DFT results

1. In2Al3Sb5 [Cm], neutral In interstitial, 30-atom cell, from the pure elements: PBE+D3 (remark: doubtful: it includes the strain energy of another functional's geometry) formation energy 1.8 eV
2. C2NbSi [R3m], neutral carbon monovacancy (3-fold site), 28-atom host supercell, chemical potentials taken from the elemental phases: PET-OMAD-S (machine-learned potential) formation energy 1.4 eV
3. In2AlN3 [Cmc21], neutral In interstitial, 24-atom cell, from the pure elements: GGA-PBEsol formation energy 7.8 eV
4. O13Pb4Sb2Ti2 [Imm2], neutral oxygen monovacancy (site 5 of 7), 42-atom host supercell, chemical potentials taken from the elemental phases: r²SCAN (remark: doubtful: it includes the strain energy of another functional's geometry) formation energy 3.4 eV
5. Zr4CN3 [Pmmm], neutral N vacancy (site 1 of 2), 32-atom cell, from the pure elements: r²SCAN formation energy 3.5 eV
6. S6Sn2Ti [P-3m1], neutral sulfur antisite on the tin site, 36-atom host supercell, chemical potentials taken from the elemental phases: PBE+D3(BJ) (remark: doubtful: the cells may differ in a second way, such as a distortion that only some of them made, so their differences needn't come from the stated change) formation energy 2.6 eV
7. HfO5W [C2], neutral oxygen monovacancy (next to 2 W), 28-atom host supercell, chemical potentials taken from the elemental phases: r²SCAN formation energy 5.8 eV
8. α-calcium dihydride, neutral fluorine interstitial, 24-atom supercell, Ca-rich conditions: GGA-PBEsol (remark: doubtful: it includes the strain energy of another functional's geometry) formation energy -3.3 eV
9. PtPBr [P3m1], neutral P vacancy, 27-atom cell, from the pure elements: rev-vdW-DF2 formation energy 2.1 eV
10. CoNi3Si8 [C2/m], neutral silicon monovacancy (site 1 of 4), 36-atom host supercell, chemical potentials taken from the elemental phases: GGA-PBE formation energy 1.1 eV
11. AlAs6Ga5 [P3m1], neutral gallium monovacancy (site 2 of 5), 36-atom host supercell, chemical potentials taken from the elemental phases: MACE-MPA-0 (machine-learned potential) formation energy 2.4 eV
12. paramelaconite (Cu4O3), neutral oxygen monovacancy (site 1 of 2), 28-atom supercell, Cu-rich conditions: GGA-PBEsol (remark: doubtful: it includes the strain energy of another functional's geometry) formation energy 1.3 eV
13. Ge5Si3Sn2 [Cm], neutral silicon monovacancy (site 1 of 2), 30-atom host supercell, chemical potentials taken from the elemental phases: r²SCAN (remark: doubtful) formation energy 2.5 eV
14. TaMo3S8 [Pmm2], neutral O interstitial, 24-atom cell, from the pure elements: LDA (remark: doubtful: it includes the strain energy of another functional's geometry) formation energy -0.5 eV
15. GeSSe [P-3m1], neutral S-on-Ge antisite (next to 6 Se), 54-atom cell, from the pure elements: vdW-DF-cx (remark: doubtful: it includes the strain energy of another functional's geometry) formation energy 0.8 eV
16. alpha-diplatinum silicide, neutral silicon antisite on the platinum site, 24-atom supercell, Si-rich conditions: MACE-MPA-0 (machine-learned potential) (remark: doubtful) formation energy 1.0 eV
17. Mo2N [P63/mmc], neutral C interstitial, 24-atom cell, Mo-rich: AM05 (remark: doubtful: it includes the strain energy of another functional's geometry) formation energy -0.9 eV
18. Al8MoTi3 [Imm2], neutral oxygen interstitial, 24-atom host supercell, chemical potentials taken from the elemental phases: GGA-PBE (remark: doubtful: it includes the strain energy of another functional's geometry) formation energy -2.1 eV
19. L21 AlNbRu2, neutral ruthenium antisite on the aluminum site, 32-atom host supercell, chemical potentials taken from the elemental phases: LDA formation energy 3.3 eV
20. MoNbSi6Ta [P2], neutral niobium antisite on the silicon site (next to 1 Mo, 3 Nb, 9 Si and 1 Ta), 36-atom host supercell, chemical potentials taken from the elemental phases: GGA-PBE formation energy 1.9 eV
21. MgS2Se2Zn3 [Amm2], neutral selenium antisite on the magnesium site, 32-atom host supercell, chemical potentials taken from the elemental phases: GGA-PBEsol formation energy 4.2 eV
22. Li3Bi (trilithium bismuthide) [P6_3/mmc], neutral lithium monovacancy (9-fold site), 24-atom supercell, Li-rich conditions: GGA-PBEsol formation energy 1.4 eV
23. AuGeSc [P6_3mc], neutral germanium antisite on the gold site, 36-atom host supercell, chemical potentials taken from the elemental phases: r²SCAN (remark: doubtful: it includes the strain energy of another functional's geometry) formation energy 2.2 eV
24. BaTiO3 (barium metatitanate) [Pm], neutral lithium interstitial, 30-atom host supercell, chemical potentials taken from the elemental phases: GGA-PBE (remark: doubtful: it includes the strain energy of another functional's geometry) formation energy 1.1 eV